Calculated properties

Formula & System & Method & Calculated band gap [eV] \\
\hline
Ta$_5$Mo$_4$Co & slab cut parallel to the (110) plane, ~9 Å thick, outermost Co replaced by Ni & PBEsol & 0.00 \\